According to r²SCAN, In_Hf near the a-HfO2/a-In3GaZn2O8 interface (layer: amorphous HfO2, distance from interface 2: 2.1 Å, bonded atoms: 7 O) (remark: one site in one model; a metastable level in HSE06; the glass itself may hold the carrier; involves a charge at which the stack's own anions bond to each other; the same calculation in HSE06 missed its lab check) has an E(+1/0) − EV, with EV of amorphous In3GaZn2O8 of 0.51 eV. According to TASK, N on O's site near the interface of amorphous Al2O3 on amorphous In3GaZn2O8 (0.1 Å into the amorphous In3GaZn2O8 from interface 1) (remark: one site in one model; the glass itself may hold the carrier; includes a wider rearrangement of the stack; an unsure charge correction; its depth differs with its charge; the same calculation in HSE06 missed its lab check) has an E(+5/+4) − EV, with EV of amorphous In3GaZn2O8 of 0.11 eV, an E(+4/+3) − EV, with EV of amorphous In3GaZn2O8 of 0.92 eV and an E(+3/-1) − EV, with EV of amorphous In3GaZn2O8 of 1.09 eV.